DFT results

With r2SCAN, we obtain for BaCo2P4 [I4/mmm] (remark: the magnetic order is undecided) a net magnetization of 0.00 μB per atom. Calculations on KCuHfTe₂S [Cmcm, no. 63] with r²SCAN+rVV10 yield a net magnetization of 0.00 μB per atom. Calculations on Li2Sr3CaY2Mg10N12 [C2/m] with r2SCAN yield a net magnetization of 0.00 μB per atom. With r²SCAN+rVV10, we obtain for Al2O2(CN2) [Cmc21] a net magnetization of 0.00 μB per atom.